Simulation summary

[BEEF-vdW on rescaled rev-vdW-DF2 geometries] antimony replacing one silicon atom 4.6 Å beneath the C54-phase TiSi2(131) surface terminated by silicon and titanium, crystal axes a, b, c in order of increasing length (remark: the same calculation in rev-vdW-DF2 missed its lab check on pure metals): formation energy of substitutional Sb at the Si site relative to SbH3(g) − 3/2 H2(g) and Si(s) = -0.13 eV